{"formula": "amorphous Si3N4 with 4.3×10¹⁴ cm⁻² NH2 and 4.3×10¹⁴ cm⁻² NH", "case": "octylphosphonic acid adsorbed, cell footprint 2.33 nm², gas pressure set to 10 Pa", "xc": "transition-state theory on HSE06-D3(BJ)//r²SCAN+rVV10", "remark": "not checked against measurements; one patch of a glass that a learned potential made; the slab has a lower form", "common logarithm of the fraction of sites occupied by the intact molecule at equilibrium at 250 °C, disregarding reactions": 0.0}
{"formula": "bare Ru(0001)", "case": "tetrakis(dimethylamido)molybdenum adsorbed, 1.01 nm² cell, gas at 10 Pa", "xc": "transition-state theory on r²SCAN+rVV10", "remark": "crowded by its periodic images", "common logarithm of the fraction of sites occupied by the intact molecule at equilibrium at 250 °C, disregarding reactions": 0.0}
{"formula": "amorphous HfO2 with 6.7 OH per nm²", "case": "bis(ethylcyclopentadienyl)ruthenium adsorbed on a full inhibitor layer of bis(dimethylamino)dimethylsilane (bound by SiMe2(NMe2)2 + H* → SiC4H12N* + C2H7N; 1.7 per nm²), 1.19 nm² cell, gas at 10 Pa", "xc": "transition-state theory on r²SCAN+rVV10", "remark": "not checked against measurements; one patch of a glass that a learned potential made; with estimated vibrations", "common logarithm of the fraction of sites occupied by the intact molecule at equilibrium at 250 °C, disregarding reactions": -7.5}
{"formula": "amorphous SiO2 with 4.1×10¹⁴ OH/cm²", "case": "H2 adsorbed on a full inhibitor layer of pivalic acid (bound by tBuCOOH + OH* → C5H9O2* + H2O; 2.8 per nm²), cell footprint 1.45 nm², gas pressure set to 10 Pa", "xc": "transition-state theory on HSE06-D3(BJ)//r²SCAN+rVV10", "remark": "r2SCAN+rVV10 missed its lab check on layers' densities and losses; one patch of a glass that a learned potential made; the slab has a lower form", "common logarithm of the fraction of sites occupied by the intact molecule at equilibrium at 250 °C, disregarding reactions": -7.0}
{"formula": "hydroxylated monoclinic ZrO2(-111), with 4.5 bridging OH per nm²", "case": "dimethylbis(methylcyclopentadienyl)hafnium adsorbed, 1.33 nm² cell, gas at 10 Pa", "xc": "transition-state theory on rev-vdW-DF2//r²SCAN+rVV10", "remark": "not checked against measurements", "common logarithm of the fraction of sites occupied by the intact molecule at equilibrium at 250 °C, disregarding reactions": -6.0}
{"formula": "bare Mo(110)", "case": "tetrakis(dimethylamido)hafnium adsorbed on a full inhibitor layer of bis(dimethylamino)dimethylsilane (bound by SiMe2(NMe2)2 → SiC6H17N2* + ½ H2; 2.0 per nm²), less one molecule per cell,, 1.54 nm² cell, gas at 10 Pa", "xc": "transition-state theory on r²SCAN+rVV10", "remark": "not checked against measurements; the inhibitors move aside, over an unknown barrier; with estimated vibrations", "common logarithm of the fraction of sites occupied by the intact molecule at equilibrium at 250 °C, disregarding reactions": -4.3}
{"formula": "pristine (100) surface of TiN", "case": "tricarbonyl(2,3-dimethylbutadiene)ruthenium adsorbed on a full inhibitor layer of 3-hexyne (bound by hexyne → C6H9* + ½ H2; 2.8 per nm²), cell footprint 1.78 nm², gas pressure set to 10 Pa", "xc": "transition-state theory on optB88-vdW//r²SCAN+rVV10", "remark": "not checked against measurements; its electronic state is in doubt; with estimated vibrations", "common logarithm of the fraction of sites occupied by the intact molecule at equilibrium at 250 °C, disregarding reactions": -8.3}
{"formula": "bare Co(0001) slab", "case": "(cyclopentadienyl)trimethoxohafnium adsorbed, cell footprint 0.84 nm², gas pressure set to 10 Pa", "xc": "transition-state theory on optB88-vdW//r²SCAN+rVV10", "remark": "not checked against measurements; crowded by its periodic images", "common logarithm of the fraction of sites occupied by the intact molecule at equilibrium at 250 °C, disregarding reactions": -1.2}
{"formula": "bare W(110) slab", "case": "tetrakis(tert-butoxo)hafnium adsorbed on a full inhibitor layer of 3-hexyne (bound by hexyne → C6H9* + ½ H2; 3.4 per nm²), cell footprint 1.48 nm², gas pressure set to 10 Pa", "xc": "transition-state theory on rev-vdW-DF2//r²SCAN+rVV10", "remark": "not checked against measurements; with estimated vibrations", "common logarithm of the fraction of sites occupied by the intact molecule at equilibrium at 250 °C, disregarding reactions": -11.0}